DFT results

We ran hybrid DFT (HSE06) on orthorhombic Rb3NaCuI5 [Imm2] and found that its mean bond length at the Cu site for 5-fold coordination is 2.900 Å.